Computed values

Task: estimate the r2SCAN result for RhCuAg3 intermetallic (Cm, No. 8).
Answer: Cu–neighbour distance averaged over the 12 closest atoms 2.786 Å and Ag–neighbour distance averaged over the 12 closest atoms 2.799 Å

Task: estimate the PBEsol result for Co2FeCu7 (Pm).
Answer: Cu–neighbour distance averaged over the 12 closest atoms 2.511 Å and Fe–neighbour distance averaged over the 12 closest atoms 2.494 Å

Task: estimate the PBEsol result for Pt10CuNi intermetallic (Imm2, No. 44).
Answer: Cu–neighbour distance averaged over the 12 closest atoms 2.740 Å

Q: What does r2SCAN give for Au8Mn3Cu (C2/m)?
A: The Cu–neighbour distance averaged over the 12 closest atoms is 2.880 Å and the Mn–neighbour distance averaged over the 12 closest atoms is 2.906 Å.